At the r²SCAN level, tetragonal V2CoB2 in P4/mbm shows a Curie temperature of 356 K, a mean field temperature of 413 K, a Curie Weiss temperature of 291 K and a magnon bandwidth of 456 meV. According to r²SCAN+rVV10, monoclinic CeAgCl5 in C2/c has a calculated band gap of 0.9 eV. According to r²SCAN+rVV10, KSnCl2F in P21/m has a volume of 24 Å³ per atom. According to r²SCAN, monoclinic Y2Ag3BiS6 in C2/m has a mean electron mass of 0.51 electron masses. At the r²SCAN level, orthorhombic Ti12Sn3Bi in Pmmm shows a mean Bader basin volume (Ti) of 14.8 Å³, a mean Bader basin volume (Sn) of 29.0 Å³ and a mean Bader basin volume (Bi) of 30.2 Å³. According to r²SCAN, rhombohedral TaBe3 in R-3m has a colour CIELAB (L*) of 76, a colour CIELAB (a*) of 3, a colour CIELAB (b*) of 3 and a colour CIELAB (C*) of 4. According to r²SCAN, LaZn3P3 in Pnma has an energy above hull of 0.0 meV/atom, a cohesive energy of 3.40 eV/atom and a density of 5.20 g/cm³. At the r²SCAN+rVV10 level, tetragonal FrSH in I4/m shows a mean Bader charge (Fr) of 0.82 e, a mean Bader charge (H) of -0.07 e and a mean Bader charge (S) of -0.75 e. According to r²SCAN, monoclinic Ga2SeS2 in Cc has a volume of 23 Å³ per atom. At the r²SCAN+U level, Sr2MnPdO6 in R-3 shows a gap slope with pressure of 9.0 meV/GPa, a calculated gap slope with log volume of -1.47 eV, a calculated least direct gap slope with log volume of -1.50 eV, a log moment slope with log volume of 0.99 and a hydrostatic bulk modulus of 164 GPa. According to r²SCAN+rVV10, monoclinic C10H20Br2GeS4 in P2/c has a gap slope with pressure of -146 meV/GPa, a calculated gap slope with log volume of 1.69 eV, a calculated least direct gap slope with log volume of 1.20 eV and a hydrostatic bulk modulus of 11.5 GPa. According to r²SCAN, tetragonal Ta2Sn in I4/mmm has a states at the Fermi level per eV per atom of its element (Ta 5d) of 0.49, a states at the Fermi level per eV per atom of its element (Sn 5s) of 0.016 and a states at the Fermi level per eV per atom of its element (Sn 5p) of 0.062. According to r²SCAN, YCuAuSi2 in I-4m2 has a permittivity at 633 nm (ε1) of 0.68 and a permittivity at 633 nm (ε2) of 17. At the r²SCAN level, tetragonal LaFeIrGe2 in I-4m2 shows a field gradient Vzz (La) of -7.49 ×10²¹ V/m², a field gradient's asymmetry (La) of 0.14, a quadrupole coupling size (La) of 37.3 MHz, a highest NQR line (La) of 7.98 MHz, a field gradient Vzz (Fe) of 1.83 ×10²¹ V/m² and a field gradient's asymmetry (Fe) of 0.90. At the r²SCAN level, monoclinic AgGeTeO6 in C2/c shows a sizes of spin moments (with spin-orbit coupling, Ag) of 0.48 μB. At the r²SCAN level, tetragonal Sc5AgZn4 in P4/mmm shows an interband ε2 (3 eV) of 10 and an interband ε2 (5 eV) of 7.5.